* NbMoTaVS8 in Pmmm: PBE (remark: doubtful: the cell and its end members may not have kept one structure) mixing enthalpy with respect to Pmmm NbMoV2S8 and Pmmm NbMoTa2S8 -6.588 meV per atom